Computed values

Task: estimate the DFT-r2SCAN result for the (110) surface of Ta5Mo4Ni (space group P4/mmm) (9.0 Å film).
Answer: surface energy 2.74 J/m²

Q: What does SOGGA give for the (0 1 0) surface of TaSiC2 (space group Cm, #8) (6.5 Å thick layer) (remark: doubtful: it includes the strain energy of another functional's geometry)?
A: The surface energy is 2.16 J/m².

Q: What does DFT-r2SCAN give for the (1 0 0) surface of VMoTaO6 (space group P-421m, #113) (9.5 Å thick layer)?
A: The surface energy is 1.49 J/m².

Q: What does DFT-PBEsol give for the (11-20) surface of YScSe2 (space group R3m) (5.7 Å film)?
A: The surface energy is 1.07 J/m².

Task: estimate the DFT-r2SCAN result for the (1 0 0) surface of Ta2Ge (space group Pnma, #62) (10.2 Å thick layer).
Answer: surface energy 3.11 J/m²

Task: estimate the PET-MAD-S 1.6 (machine-learned potential) result for the (1 0 0) surface of BaZn2Al5 (space group Immm, #71) (6.3 Å thick layer).
Answer: surface energy 0.71 J/m²

Q: What does r2SCAN-L give for the (1 1 0) surface of HfTi4C5 (space group I4/m, #87) (9.8 Å thick layer) (remark: doubtful: it includes the strain energy of another functional's geometry)?
A: The surface energy is 2.61 J/m².

Q: What does DFT-HSE06 give for the (0 1 0) surface of ScZrGa4 (space group Imm2, #44) (6.6 Å thick layer) (remark: doubtful: it includes the strain energy of another functional's geometry)?
A: The surface energy is 1.59 J/m².

Task: estimate the DFT-HSE06 result for the (100) surface of BaGa2Si2 (space group Cmcm) (8.5 Å film) (remark: doubtful: it includes the strain energy of another functional's geometry).
Answer: surface energy 0.75 J/m²

Q: What does SevenNet-0 (machine-learned potential) give for the (1 1 0) surface of Ti2Pd3 (space group Cmcm, #63) (13.3 Å thick layer)?
A: The surface energy is 1.29 J/m².

Task: estimate the optPBE-vdW result for the (1 0 1) surface of CaTaGe (space group P4/nmm, #129) (7.2 Å thick layer) (remark: doubtful: it includes the strain energy of another functional's geometry).
Answer: surface energy 1.69 J/m²

Task: estimate the DFT (LDA) result for the (1 1 0) surface of HfTiTaPd (space group P4mm, #99) (11.4 Å thick layer) (remark: doubtful: it includes the strain energy of another functional's geometry).
Answer: surface energy 2.46 J/m²

Task: estimate the DFT-HSE06 result for the (010) surface of BaIr2Sn2 (space group Fddd) (5.8 Å film) (remark: doubtful: it includes the strain energy of another functional's geometry).
Answer: surface energy 1.04 J/m²

Task: estimate the DFT-r2SCAN result for the (1 0 0) surface of Au2PdSn (space group I-4m2, #119) (8.2 Å thick layer).
Answer: surface energy 0.94 J/m²

Q: What does DFT-r2SCAN give for the (0 0 1) surface of CaMgIn (space group Pnma, #62) (8.7 Å thick layer)?
A: The surface energy is 0.83 J/m².

Task: estimate the r2SCAN+SOC result for the (110) surface of Ta5W4Al (space group P4/mmm) (6.9 Å film) (remark: doubtful: it includes the strain energy of another functional's geometry).
Answer: surface energy 2.94 J/m²

Task: estimate the DFT-HSE06 result for the (1 0 1) surface of Mg2Sc2Co (space group I4/mmm, #139) (12.3 Å thick layer) (remark: doubtful: it includes the strain energy of another functional's geometry).
Answer: surface energy 1.70 J/m²

Task: estimate the DFT-HSE06 result for the (0 0 1) surface of IrAsTe (space group P213, #198) (15.4 Å thick layer).
Answer: surface energy 1.22 J/m²

Q: What does PBEsol+SOC give for the (0 0 1) surface of plutonium dodecaboride (PuB12) (space group Fm-3m, #225) (7.4 Å thick layer)?
A: The surface energy is 4.13 J/m².

Task: estimate the DFT-PBEsol result for the (10-10) surface of Sc3NiAl3Si2 (space group P-62m) (5.7 Å film).
Answer: surface energy 1.61 J/m²

Q: What does DFT-r2SCAN give for the (1 1 0) surface of BaSr2CrF8 (space group P-1, #2) (3.5 Å thick layer)?
A: The surface energy is 0.38 J/m².

Task: estimate the DFT-PBEsol result for the (10-10) surface of LiC6 (space group P6/mmm) (3.7 Å film).
Answer: surface energy 3.85 J/m²

Q: What does DFT (LDA) give for the (0001) surface of Mg4PdAu2 (space group R-3m, #166) (14.6 Å thick layer) (remark: doubtful: it includes the strain energy of another functional's geometry)?
A: The surface energy is 0.93 J/m².

Task: estimate the DFT-r2SCAN result for the (110) surface of Hf2Au3 (space group P4/nmm) (9.9 Å film).
Answer: surface energy 1.44 J/m²